First-principles data

Task: estimate the r²SCAN+rVV10 result for an adatom of Ti on free-standing monolayer 2H-WS2 (remark: such values missed their lab check).
Answer: transition level ε(+/2+) measured from the VBM -0.04 eV, transition level ε(+/2+) measured down from the CBM 2.02 eV and defect level ε(+2/+1) with respect to the vacuum level -6.00 eV

Q: What does r2SCAN meta-GGA give for the Au_Hf defect in monoclinic HfO₂ (M_tot = 1 μ_B at q = -4, M_tot = 0 μ_B at q = -5) (remark: it has rearranged away from the named sites; one charge is never the lowest (negative U); an unsure charge correction; this method missed its lab check)?
A: The transition level ε(5-/4-) measured from the VBM is 3.39 eV and the transition level ε(5-/4-) measured down from the CBM is 1.20 eV.

Task: estimate the r²SCAN with HSE06 band edges result for interstitial Mn in diamond-cubic Ge (Fd-3m) (remark: an unsure finite-size correction; a lower state may be missing; spin-orbit coupling matters here, and is left out; less sure for a partly filled d or f shell; this method missed its lab check).
Answer: transition level ε(0/+) measured from the VBM 0.71 eV and transition level ε(0/+) measured down from the CBM 0.04 eV

Q: What does HISS give for the Si_N defect in α-GaN (M_tot = 0 μ_B at q = +3, M_tot = 1 μ_B at q = +2) (remark: it has rearranged away from the named sites; one charge is never the lowest (negative U); the same atoms are lower as another defect; this method missed its lab check)?
A: The transition level ε(2+/3+) measured from the VBM is 1.83 eV and the transition level ε(2+/3+) measured down from the CBM is 2.23 eV.

Task: estimate the r2SCAN meta-GGA result for the Al_N defect in wurtzite AlN (P6₃mc) (ground-state structure at each charge state q) (remark: not checked against measurements).
Answer: transition level ε(0/+) measured from the VBM 3.01 eV, linear pressure coefficient of ε(+1/0) − E_VBM 13 meV/GPa and pressure coefficient of the depth of the (+1/0) charge transition level below the conduction band edge 29 meV/GPa

Task: estimate the HSE06 hybrid DFT result for Mo-site Ir in free-standing 2H-MoS₂ single layer (remark: such values missed their lab check).
Answer: transition level ε(+/2+) measured from the VBM -0.15 eV, transition level ε(+/2+) measured down from the CBM 2.37 eV, defect level ε(+2/+1) with respect to the vacuum level -6.52 eV, transition level ε(0/+) measured from the VBM 1.02 eV, transition level ε(0/+) measured down from the CBM 1.20 eV and defect level ε(+1/0) with respect to the vacuum level -5.35 eV

Q: What does r2SCAN meta-GGA give for the Vac_Si defect in diamond cubic Si (Fd3̄m) (ground-state structure at each charge state q) (remark: the spin is unsure)?
A: The transition level ε(-/0) measured from the VBM is 0.57 eV, the linear pressure coefficient of ε(0/-1) − E_VBM is -1 meV/GPa and the pressure coefficient of the depth of the (0/-1) charge transition level below the conduction band edge is -16 meV/GPa.

Task: estimate the HISS result for interstitial Pt in β-Si3N4 (P63/m) (net spin 0 μB at charge +2 and 1 μB at charge +1) (remark: the spin is unsure; this method missed its lab check).
Answer: transition level ε(+/2+) measured from the VBM 1.32 eV and transition level ε(+/2+) measured down from the CBM 5.31 eV

Task: estimate the HSE06 hybrid DFT result for the (Hᵢ–Hᵢ) defect complex in zinc-blende ZnSe (ground-state structure at each charge state q) (remark: the pair may not be bound; not checked against measurements).
Answer: transition level ε(0/2+) measured from the VBM 0.27 eV, linear pressure coefficient of ε(+2/0) − E_VBM -85 meV/GPa and pressure coefficient of the depth of the (+2/0) charge transition level below the conduction band edge 158 meV/GPa

Task: estimate the rev-vdW-DF2 result for Mo-site Sc in free-standing 2H-MoTe₂ single layer (remark: such values missed their lab check).
Answer: transition level ε(0/+) measured from the VBM -0.18 eV, transition level ε(0/+) measured down from the CBM 1.29 eV, defect level ε(+1/0) with respect to the vacuum level -5.26 eV, transition level ε(-/0) measured from the VBM 0.51 eV, transition level ε(-/0) measured down from the CBM 0.60 eV and defect level ε(0/-1) with respect to the vacuum level -4.57 eV

Task: estimate the PBEsol on r²SCAN geometries result for interstitially incorporated Ru in amorphous Nb₂O₅ (most stable site in each amorphous cell, cell-averaged) (remark: not checked against measurements; a learned potential made the glass; charge or spin leaves the guest in some cells).
Answer: transition level ε(+/2+) measured from the VBM 2.05 eV

Q: What does HSE06 hybrid DFT give for the N_O defect in monoclinic Ga₂O₃ (O sublattice position coordinated by 3 Ga atoms, mean separation 1.87 Å, total spin magnetization 1 μB (charge state +2), 0 μB (charge state +1), metastable state of the +2 defect) (remark: one charge would lose its carrier to a band)?
A: The transition level ε(+/2+) measured from the VBM is -0.07 eV and the transition level ε(+/2+) measured down from the CBM is 4.28 eV.